Calculated properties

## SrGaGe3 (space group P21/m)
r2SCAN results
L*: 74
CIELAB a*: -2
color parameter b*: -2
C*ab: 3

## Sc4Ir3Zn (space group I4/mmm)
r2SCAN results
L*: 72
CIELAB a*: 9
color parameter b*: 12
C*ab: 15

## MgNiPdZn (space group F-43m)
r2SCAN results
L*: 81
CIELAB a*: -5
color parameter b*: 4
C*ab: 6

## Hf3Zr2Ni2 (space group C2/m)
r2SCAN results
L*: 79
CIELAB a*: 2
color parameter b*: 1
C*ab: 2

## Ca2Pt3AgGe4 (space group P-4m2)
r2SCAN results
L*: 82
CIELAB a*: 0.00
color parameter b*: 14
C*ab: 14

## YAlGe2 (space group I4/mmm)
r2SCAN results
L*: 78
CIELAB a*: -1
color parameter b*: 0.00
C*ab: 1

## La2Cu4GaAl3 (space group P-4m2)
r2SCAN results
L*: 76
CIELAB a*: 1
color parameter b*: 1
C*ab: 1

## Y6PtAs2Te3 (space group C2/m)
r2SCAN+rVV10 results
L*: 59
CIELAB a*: 0.00
color parameter b*: -9
C*ab: 9

## SrCaPt2 (space group P-6m2)
r2SCAN results
L*: 61
CIELAB a*: 12
color parameter b*: -7
C*ab: 14

## Mg3TaRh4 (space group R-3m)
r2SCAN results
L*: 77
CIELAB a*: 3
color parameter b*: 1
C*ab: 3

## SrCo2P4 (space group I4/mmm)
r2SCAN results
L*: 71
CIELAB a*: 1
color parameter b*: -4
C*ab: 4

## Ag3ThI2Br6 (space group C2/m)
r2SCAN+rVV10 results
L*: 41
CIELAB a*: 1
color parameter b*: -6
C*ab: 6

## SrSnSi (space group C2/m)
r2SCAN results
L*: 74
CIELAB a*: -2
color parameter b*: -2
C*ab: 3

## SrLa2SbN (space group P4/mmm)
r2SCAN+rVV10 results
L*: 46
CIELAB a*: 17
color parameter b*: -25
C*ab: 30

## Ir2AuZn8 (space group Cmmm)
r2SCAN results
L*: 80
CIELAB a*: 0.00
color parameter b*: 10
C*ab: 10

## Y2Co3Al9 (space group Cmcm)
r2SCAN results
L*: 77
CIELAB a*: 0.00
color parameter b*: -1
C*ab: 1